tetragonal AgEuSeF (100) (No. 129) (10.2 Å slab) was studied in r²SCAN (remark: doubtful), where its electron work function equals 3.07 eV.
Within HSE06, As at the Te position (site 2 of 3) in a sheet of dibismuth tritelluride (1-in-18 replacement) is found to have a calculated max. energy gap near EF of 1.381 eV and a calculated E_LUMO − E_HOMO of 0.000 eV.
The (0001) surface of MgGa2 (P63/mmc) (6.8 Å film) was studied in HSE06 (remark: doubtful: the cells may differ in a second way, such as a distortion that only some of them made, so their differences needn't come from the stated change), where its average DOS within approximately ±0.2 eV of the Fermi level equals 0.324 states/eV per atom.
monoclinic AlGa4P3Sb2 (010) (No. 8) (4.0 Å slab) was studied in r2SCAN+SOC (remark: doubtful: it includes the strain energy of another functional's geometry), where its surface energy per unit area equals 0.56 J/m².
Within PBEsol, tetragonal Rb2TeCl4I2 (No. 87) is found to have an average electron effective mass of 0.54 m₀.
Pb substituting for In (site 1 of 6) in In6GaAs5Sb2 (Cm) (1 in 18) was studied in r²SCAN, where its unit-cell parameter a equals 7.580 Å, its unit-cell edge length b equals 4.374 Å, its c-axis lattice parameter equals 25.34 Å, its average distance from the dopant site to its 4 nearest neighbors equals 2.857 Å and its per-atom volume change ΔV/V0 equals 0.986 %.
Within PBEsol, a neutral Ga vacancy (next to 1 As and 3 P) in In2GaP2As (Pm) (24-atom cell, from the pure elements) (remark: doubtful) is found to have an energy of formation of 3.78 eV.
Within r2SCAN+rVV10, monoclinic WSi2O6 (001) (No. 15) (4.8 Å slab) is found to have an electron affinity of 5.35 eV.
Within rev-vdW-DF2, CoNi2Sn4 (R-3m) (remark: doubtful: it includes the strain energy of another functional's geometry) is found to have an E_form of -0.18 eV per atom.
Within PBEsol+DMFT, tetragonal Ti2Zr3N5 (No. 139) is found to have a largest local d moment surviving at long times in the paramagnet of 0.151 μB, a largest instantaneous d-shell moment m_inst of 1.451 μB and a quasiparticle mass enhancement 1/Z of 1.166.
Within r²SCAN, V3W5 (P4/mmm) is found to have an average DOS within approximately ±0.4 eV of the Fermi level of 0.592 states/eV per atom.
The (100) surface of Zr3GeO (Cmcm) (7.0 Å film) was studied in PBEsol, where its surface energy per unit area equals 2.04 J/m².
A neutral F vacancy in Ba2Fe2OSe2F2 (I4/mmm) (36-atom cell) was studied in r²SCAN, where its average DOS within approximately ±0.4 eV of the Fermi level equals 0.122 states/eV per atom, its spin polarisation in the vicinity of the Fermi level equals -99.24 %, its total magnetization of the cell equals 31 μB and its highest spin moment of any atom equals 3.396 μB.
Within vdW-DF2, orthorhombic HgCd5Mg2S8 (No. 42) is found to have a volume of 27.0 Å^3/atom.
Within LDA, the (0001) surface of TaNb2Co9 (R-3m) (18.5 Å film) is found to have an electron work function of 4.79 eV.
Within LDA, tetragonal Y2Sb (No. 139) is found to have an average DOS within approximately ±0.4 eV of the Fermi level of 1.095 states/eV per atom.